PBEsol run on Tc2P3, (100) film, about 10 Å thick finished: DOS near E_F (about ±0.2 eV) = 0.517 states/eV per atom
vdW-DF2 run on MnCo₂(001) surface in Cmcm, no. 63, 3.9 Å thick film finished: DOS near E_F (about ±0.2 eV) = 1.551 states/eV per atom, spin polarization P close to the Fermi level = 4.98 %, maximum local spin moment = 1.002 Bohr magnetons
mBEEF run on ScAlGe in Cmcm, no. 63 finished: DOS near E_F (about ±0.2 eV) = 0.294 states/eV per atom
TASK run on La₃Te₂S(101̄0) surface in P3̄m1, no. 164, 11.2 Å thick film finished: DOS near E_F (about ±0.2 eV) = 0.566 states/eV per atom
HISS+SOC run on Sc₅Se₄S(110) surface in I4/m, no. 87, 12.0 Å thick film finished: DOS near E_F (about ±0.2 eV) = 0.335 states/eV per atom
r2SCAN+SOC run on SrMgAl4 in P6/mmm, (10-10) surface, 8.0 Å film (remark: doubtful) finished: DOS near E_F (about ±0.2 eV) = 0.463 states/eV per atom
N12 run on Co₃Si in Cmcm, no. 63 finished: DOS near E_F (about ±0.2 eV) = 0.839 states/eV per atom, spin polarization P close to the Fermi level = -46.83 %, maximum local spin moment = 1.488 Bohr magnetons
HSE06 run on LaRhAsF in P4/nmm finished: DOS near E_F (about ±0.2 eV) = 0.199 states/eV per atom
r2SCAN run on SrCu, (112̄0)-oriented slab, ca. 8 Å thick, outermost copper exchanged for silver finished: DOS near E_F (about ±0.2 eV) = 0.591 states/eV per atom
LDA run on RuCoAl(001) surface in Cmcm, no. 63, 8.5 Å thick film finished: DOS near E_F (about ±0.2 eV) = 1.344 states/eV per atom, spin polarization P close to the Fermi level = -12.51 %, maximum local spin moment = 1.369 Bohr magnetons
HSE06 run on Ag5Cu in Cm finished: DOS near E_F (about ±0.2 eV) = 0.250 states/eV per atom
r2SCAN+SOC run on ZrTiSe₂Te₂ in P2/m, no. 10, freestanding sheet, 1-layer-thick film finished: DOS near E_F (about ±0.2 eV) = 0.240 states/eV per atom
r2SCAN+SOC run on LaBi₃(100) surface in I4/mmm, no. 139, 4.7 Å thick film finished: DOS near E_F (about ±0.2 eV) = 0.641 states/eV per atom
HSE06 run on Hf₇Zr₃(100) surface in Immm, no. 71, 9.6 Å thick film finished: DOS near E_F (about ±0.2 eV) = 0.936 states/eV per atom
r2SCAN run on La₂RuCo₃(101̄0) surface in P6₃/mmc, no. 194, 8.9 Å thick film finished: DOS near E_F (about ±0.2 eV) = 0.774 states/eV per atom, spin polarization P close to the Fermi level = -29.57 %, maximum local spin moment = 1.947 Bohr magnetons
vdW-DF-C09 run on Ti₂TaRh₃ in P4/mmm, no. 123 finished: DOS near E_F (about ±0.2 eV) = 0.985 states/eV per atom
PBEsol run on EuCdPb(112̄0) surface in P6₃mc, no. 186, 5.0 Å thick film finished: DOS near E_F (about ±0.2 eV) = 1.149 states/eV per atom, spin polarization P close to the Fermi level = 83.18 %, maximum local spin moment = 6.864 Bohr magnetons
PBEsol run on Cu₃Ge(100) surface in I4/mmm, no. 139, 3.7 Å thick film finished: DOS near E_F (about ±0.2 eV) = 0.372 states/eV per atom
HSE06 run on UHg₂(112̄0) surface in P6/mmm, no. 191, 5.1 Å thick film finished: DOS near E_F (about ±0.2 eV) = 0.544 states/eV per atom, spin polarization P close to the Fermi level = -17.85 %, maximum local spin moment = 2.778 Bohr magnetons
r2SCAN run on Zr4CSb2As, (11-20) film, about 7 Å thick, with Bi for the outermost Sb finished: DOS near E_F (about ±0.2 eV) = 0.574 states/eV per atom
PBEsol run on Ru₄CuAl₅, (110)-oriented slab, approximately 9 Å thick, {310} in cubic notation, with platinum replacing the outermost ruthenium finished: DOS near E_F (about ±0.2 eV) = 0.463 states/eV per atom
HISS run on CaLa₂Ni₂(100) surface in Cmmm, no. 65, 6.2 Å thick film finished: DOS near E_F (about ±0.2 eV) = 0.764 states/eV per atom
r2SCAN run on VCo4Ga3 in I4/mmm, (100) surface, 8.0 Å film (remark: doubtful) finished: DOS near E_F (about ±0.2 eV) = 0.450 states/eV per atom, spin polarization P close to the Fermi level = -2.06 %, maximum local spin moment = 1.254 Bohr magnetons
PBEsol run on Zr₂InAl in P4/mmm, no. 123 finished: DOS near E_F (about ±0.2 eV) = 0.737 states/eV per atom, mean magnitude of the group velocity on the Fermi surface = 3.868 10⁵ m/s, Hill-averaged shear modulus G_H = 54.66 GPa, isotropic Young's modulus in the Voigt–Reuss–Hill (VRH) scheme = 140.0 GPa, single-crystal elastic constant C11 = 173.4 GPa, single-crystal elastic constant C12 = 74.24 GPa